{"compound": "LaCu₅Au₇", "space_group": "Imm2", "method": "r2SCAN meta-GGA", "number of electrons in occupied 5d states per Au atom": 9.7, "Au 5d-band center vs. E_F (occupied states) [eV]": -4.69}
{"compound": "La₂Pt₆SiSb", "space_group": "Pmmn", "method": "r2SCAN meta-GGA", "number of electrons in occupied 3p states per Si atom": 2.8, "Si 3p-band center vs. E_F (occupied states) [eV]": -4.41, "number of electrons in occupied 5s states per Sb atom": 1.5, "Sb 5s-band center vs. E_F (occupied states) [eV]": -10.36, "number of electrons in occupied 5p states per Sb atom": 3.4, "Sb 5p-band center vs. E_F (occupied states) [eV]": -4.05}
{"compound": "PtAlO₂", "space_group": "P6₃/mmc", "method": "r2SCAN meta-GGA", "number of electrons in occupied 5d states per Pt atom": 8.7, "Pt 5d-band center vs. E_F (occupied states) [eV]": -3.25, "number of electrons in occupied 3p states per Al atom": 0.7, "Al 3p-band center vs. E_F (occupied states) [eV]": -7.21, "number of electrons in occupied 2p states per O atom": 5.1, "O 2p-band center vs. E_F (occupied states) [eV]": -6.36}
{"compound": "LaYS₂", "space_group": "P4/mmm", "method": "r2SCAN meta-GGA", "number of electrons in occupied 5d states per La atom": 2.2, "number of electrons in occupied 4f states per La atom": 0.2, "La 4f-band center vs. E_F (occupied states) [eV]": -2.60, "number of electrons in occupied 4d states per Y atom": 2.0, "number of electrons in occupied 3p states per S atom": 4.5, "S 3p-band center vs. E_F (occupied states) [eV]": -5.07}
{"compound": "SrCu₃", "space_group": "P6₃/mmc", "method": "r2SCAN meta-GGA", "number of electrons in occupied 3d states per Cu atom": 9.8, "Cu 3d-band center vs. E_F (occupied states) [eV]": -2.97}
{"compound": "LaMg₂InGe", "space_group": "I4mm", "method": "r2SCAN meta-GGA", "number of electrons in occupied 5d states per La atom": 2.3, "La 5d-band center vs. E_F (occupied states) [eV]": -1.99, "number of electrons in occupied 4f states per La atom": 0.1, "La 4f-band center vs. E_F (occupied states) [eV]": -1.46, "number of electrons in occupied 5s states per In atom": 1.3, "In 5s-band center vs. E_F (occupied states) [eV]": -5.95}
{"compound": "RuIrZnGe", "space_group": "F4̄3m", "method": "r2SCAN meta-GGA", "number of electrons in occupied 4s states per Ge atom": 1.4, "Ge 4s-band center vs. E_F (occupied states) [eV]": -10.05, "number of electrons in occupied 4p states per Ge atom": 2.9, "Ge 4p-band center vs. E_F (occupied states) [eV]": -4.96}
{"compound": "Sc₅Si₂Te", "space_group": "I4/mcm", "method": "r2SCAN meta-GGA", "number of electrons in occupied 3d states per Sc atom": 2.0, "Sc 3d-band center vs. E_F (occupied states) [eV]": -1.62, "number of electrons in occupied 3p states per Si atom": 3.3, "Si 3p-band center vs. E_F (occupied states) [eV]": -2.67, "number of electrons in occupied 5s states per Te atom": 1.7, "Te 5s-band center vs. E_F (occupied states) [eV]": -13.02}